Calculated properties

Calculations on the aqueous cleavage of the Ge-N bond of GeF3-NHGe(OH)3 (a cluster model of the oxidised surface of a nitride of Ge) by F⁻ (3 further explicit waters, etchant at 1 mol/L, associative path) with ωB97M-V/SMD//B3LYP-D4 (remark: this method missed its lab check; the change with temperature is unreliable) yield a Gibbs free energy barrier at 80 °C (largest rise from the reactants or any preceding minimum) of 48.8 kJ mol⁻¹ and a per-bond log10 TST rate (rate in s⁻¹) for 1 M etchant at T = 80 °C of 5.6.

Calculations on the Hf–N bond-breaking reaction of Hf(OH)3-NHHf(OH)3 (a cluster representing an oxidized hafnium nitride surface) with F⁻ in water (3 further explicit waters, etchant at 1 mol/L, a path on which the metal first binds the new group) with ωB97M-V/SMD//B3LYP-D4 (remark: this method missed its lab check; the change with temperature is unreliable; the metal has fewer neighbors than in many solids, so may react far more easily than its film; the metal may hold too few waters; ωB97M-V's barriers on metals are below measured ones; forms with a further bridge, which can be much lower, were left out) yield a Gibbs free energy barrier at 80 °C (largest rise from the reactants or any preceding minimum) of 62.3 kJ mol⁻¹ and a per-bond log10 TST rate (rate in s⁻¹) for 1 M etchant at T = 80 °C of 3.7.

With ωB97M-V/SMD//B3LYP-D4, we obtain for Si-O bond breaking by HF(aq) in SiO2 modeled as a SiF3-OSi(OH)3 cluster (4 further explicit waters, etchant at 1 mol/L, associative path) (remark: this method missed its lab check; the change with temperature is unreliable) a Gibbs free energy barrier at 80 °C (largest rise from the reactants or any preceding minimum) of 36.7 kJ mol⁻¹ and a per-bond log10 TST rate (rate in s⁻¹) for 1 M etchant at T = 80 °C of 7.4.

Calculations on the aqueous cleavage of the Si-Sb bond of SiF3-SbH2 (a cluster model of antimony-doped silicon) by water (3 further explicit waters, in pure water, associative path) with ωB97M-V/SMD//B3LYP-D4 (remark: this method missed its lab check; the change with temperature is unreliable) yield a Gibbs free energy barrier at 80 °C (largest rise from the reactants or any preceding minimum) of 65.7 kJ mol⁻¹, a log10 of the per-bond transition state theory rate in s⁻¹ at 80 °C in pure H2O of 3.2, a Gibbs free energy barrier at 160 °C (largest rise from the reactants or any preceding minimum) of 77.4 kJ mol⁻¹ and a log10 of the per-bond transition state theory rate in s⁻¹ at 160 °C in pure H2O of 3.6.